Compound & Space group & Theory & Result \\
\hline
rhombohedral Li$_8$LuO$_6$ & R$\bar{3}$, no. 148 & DFT-r2SCAN & avg. Bader charge (Li) 0.88 e; avg. Bader charge (Lu) 2.17 e; avg. Bader charge (O) -1.53 e \\
Na4CdP2 & R-3m & r²SCAN+rVV10 shifted to the HSE06 gap & calculated absorption onset relative to the band gap 0.54 eV; direct optical absorption onset E$_{onset}$ at 10 μm⁻¹ 2.63 eV; α$_{dir}$(589 nm) 2.2 per μm; ideal solar conversion efficiency of a 0.5 micron thick PV cell without phonon-assisted absorption 17.1 % \\
hexagonal Zr$_5$Pb$_3$S & P6$_3$/mcm, no. 193 & DFT-r2SCAN & mean imaginary dielectric constant ε₂ due to interband transitions at wavelengths of 800 to 2500 nm 31 \\
trigonal Lu$_2$CBr$_2$ & P$\bar{3}$m1, no. 164 & r²SCAN+rVV10 & formation energy relative to the convex hull 0.0 meV atom⁻¹; cohesive energy 5.52 eV/atom; calculated density 7.88 g/cm^3 \\
L21 ErAg2In & - & DFT-r2SCAN & mean Bader basin volume V$_{Bader}$ of Er 15.9 Å3; mean Bader basin volume V$_{Bader}$ of Ag 22.0 Å3; mean Bader basin volume V$_{Bader}$ of In 21.9 Å3 \\
tetragonal Ni$_2$Pt$_3$Cu & P4/mmm, no. 123 & DFT-r2SCAN & unscreened Drude plasma frequency ħω_p 6.45 eV; smallest principal Drude plasma energy ħω_p 5.83 eV; plasmonic quality factor −ε$_1$/ε$_2$ at 633 nm 0.70; solar-weighted absorptance of an optically thick sample 28 %; daylight transmittance of a 10 nm film 21 %; bandwidth of hyperbolic dispersion 0.00 eV \\
hexagonal Sc$_3$NiRh$_2$Ga$_3$ & P$\bar{6}$2m, no. 189 & DFT-r2SCAN & colour parameter L* 77; a* -4; CIELAB yellow-blue coordinate b* -1; CIE 1976 a,b chroma 4 \\
tetragonal ScTaRu$_2$ & P4/mmm, no. 123 & DFT-r2SCAN & ρ × λ (worst axis) 30.0 ×10⁻¹⁶ Ω m² \\
orthorhombic Mg$_2$Pd$_8$Bi & Immm, no. 71 & DFT-r2SCAN & interband ε$_2$ at 3 eV 9.8; interband ε$_2$ at 5 eV 5.2 \\
tetragonal Eu$_3$S$_2$F$_4$ & I4/mmm, no. 139 & DFT-HSE06 & calculated band gap in one spin channel 3.26 eV \\
Mg2Au8Zn & Immm & DFT-r2SCAN & nearest-neighbour Au–Zn distance 2.53 Å; nearest-neighbour Mg–Au distance 2.78 Å; nearest-neighbour spacing d(Au–Au) 2.82 Å \\
hexagonal Zr$_5$As$_3$S & P6$_3$/mcm, no. 193 & DFT-r2SCAN & ħω_p 3.14 eV; root-mean-square Fermi velocity 3.77 ×10⁵ m/s; ρ·λ 20.4 ×10⁻¹⁶ Ω m²; plasma frequency along the direction where it is lowest 2.66 eV; max. plasma freq. 3.93 eV; product of resistivity and electron mean free path along the most favourable axis 13.2 ×10⁻¹⁶ Ω m² \\
tetragonal BaPt$_2$Ge$_2$ & I4/mmm, no. 139 & DFT-r2SCAN & modulus of the germanium nuclear quadrupole coupling e²Qq/h 36.6 MHz; highest Ge NQR frequency 6.10 MHz \\
trigonal Sr$_3$Fe$_2$PdO$_9$ & P$\bar{3}$m1, no. 164 & r²SCAN+U & ρ × λ (worst axis) 50.5 ×10⁻¹⁶ Ω m²; transport spin polarisation 75 % \\
orthorhombic CaUV$_2$O$_9$ & Pmn2$_1$, no. 31 & DFT-r2SCAN & electric field gradient V$_{zz}$ at Ca -1.90 ×10²¹ V/m²; asymmetry parameter of the electric field gradient at Ca 1; modulus of the calcium nuclear quadrupole coupling e²Qq/h 1.87 MHz; highest Ca NQR frequency 0.358 MHz; electric field gradient V$_{zz}$ at U 82.9 ×10²¹ V/m²; asymmetry parameter of the electric field gradient at U 0.30 \\
trigonal RhPdBi$_2$ & P$\bar{3}$m1, no. 164 & DFT-r2SCAN & electric field gradient V$_{zz}$ at Rh -2.04 ×10²¹ V/m²; asymmetry parameter of the electric field gradient at Rh 0.00; electric field gradient V$_{zz}$ at Pd -5.80 ×10²¹ V/m²; asymmetry parameter of the electric field gradient at Pd 0.00; modulus of the palladium nuclear quadrupole coupling e²Qq/h 92.5 MHz; highest Pd NQR frequency 27.8 MHz \\
monoclinic CeNiH$_4$ & P2$_1$/m, no. 11 & DFT-HSE06 & calculated band gap 0.69 eV \\
monoclinic Ga$_2$TeS$_2$ & Cc, no. 9 & DFT-r2SCAN & number of electrons in occupied 4s states per Ga atom 1.0; gallium 4s band centre (filled states only, valence band top at zero) -8.14 eV; number of electrons in occupied 4p states per Ga atom 1.7; number of electrons in occupied 5s states per Te atom 1.7; tellurium 5s band centre (filled states only, valence band top at zero) -10.81 eV; number of electrons in occupied 5p states per Te atom 4.3 \\
hexagonal UHCl$_2$ & P6$_3$/mmc, no. 194 & r²SCAN+rVV10 shifted to the HSE06 gap & calculated absorption onset relative to the band gap 0.16 eV; direct optical absorption onset E$_{onset}$ at 10 μm⁻¹ 2.93 eV; α$_{dir}$(589 nm) 0.00 per μm; ideal solar conversion efficiency of a 0.5 micron thick PV cell without phonon-assisted absorption 7.9 % \\
orthorhombic ScTiNi & Pnma, no. 62 & DFT-r2SCAN & cell volume per atom 16.7 A^3/atom \\
triclinic C$_{11}$H$_{17}$Br$_2$InN$_4$OS & P$\bar{1}$, no. 2 & r²SCAN+rVV10 & nearest-neighbour N–In distance 2.25 Å; nearest-neighbour In–Br distance 2.55 Å \\
monoclinic Fe$_3$CoNi$_6$ & P2$_1$/m, no. 11 & DFT-r2SCAN & formation energy per atom -0.08 eV/atom \\
monoclinic Mo$_2$CoPt$_8$ & C2/m, no. 12 & DFT-r2SCAN & avg. Bader charge (Mo) 1.10 e; avg. Bader charge (Co) 0.71 e; avg. Bader charge (Pt) -0.36 e \\
Rb2TaOCl5 & I4mm & r²SCAN+rVV10 & number of electrons in occupied 3p states per Cl atom 5.5; chlorine 3p band centre (filled states only, valence band top at zero) -1.68 eV \\